DFT results

When NaCl-type scandium phosphide is calculated with GGA-PBEsol, the bulk modulus B0 is 105 GPa.